Calculations on Al3B2P5 (space group Imm2) with r²SCANh yield a theoretical VBM–CBM gap of 1.4 eV.

Calculations on LaLiTe2 (space group #166) with TASK yield a theoretical VBM–CBM gap of 2.1 eV.